r²SCAN predicts that CaIr (space group P63/mmc, #194) has a formation energy from the elements of -0.44 eV/atom.